Calculated properties

InTe in C2/m, No. 12, (001) plane strained biaxially by -3%
functional: PBE+D3(BJ)
largest Te–ligand distance in the first coordination shell: 2.890 angstrom
out-of-plane strain normal to (001): 7.003 %

W2TeMoO12 in Pmmm, No. 47, at p = 1.5 GPa
functional: PBEsol
largest Te–ligand distance in the first coordination shell: 1.901 angstrom
volumetric change: -0.647 %

ordered Sn0.25Ge0.75Se0.25Te0.75 in Cm, No. 8, (001) plane strained biaxially by -1%
functional: PBE
largest Te–ligand distance in the first coordination shell: 3.252 angstrom
out-of-plane strain normal to (001): 0.733 %

K2TeOF4 in Cmcm, No. 63, at p = 3 GPa
functional: r2SCAN
largest Te–ligand distance in the first coordination shell: 1.789 angstrom
volumetric change: -8.966 %